Calculated properties

formula, symmetry, method, result
orthorhombic Al3GaIn2P6, "C222, no. 21", PET-MAD-S 1.6 (machine-learned potential), arithmetic mean of the Voigt and Reuss shear moduli 40.19 GPa; Hill Young's modulus E_H 102.1 GPa; ν_H 0.270; empirical-model Hv 6.068 GPa; longitudinal sound velocity v_l (polycrystalline) 5.998 km/s; aggregate shear-wave velocity V_S 3.365 km/s
VTaCB, P-6m2, MACE-MPA-0 (machine-learned potential), arithmetic mean of the Voigt and Reuss shear moduli 70.72 GPa; Hill Young's modulus E_H 192.2 GPa; elastic constant C11 278.1 GPa; elastic constant C12 237.8 GPa; elastic constant C13 101.6 GPa; elastic constant C33 639.8 GPa
AgZn2AlO4, I-42m, SevenNet-0 (machine-learned potential), arithmetic mean of the Voigt and Reuss shear moduli 32.16 GPa; Hill Young's modulus E_H 88.53 GPa; elastic constant C11 159.3 GPa; elastic constant C12 115.3 GPa; elastic constant C13 105.2 GPa; elastic constant C33 125.2 GPa
tetragonal ordered K1.5Na0.5Te, "P-4m2, no. 115", PBEsol, arithmetic mean of the Voigt and Reuss shear moduli 6.46 GPa; Hill Young's modulus E_H 17.00 GPa; elastic constant C11 24.18 GPa; elastic constant C12 11.83 GPa; elastic constant C13 10.06 GPa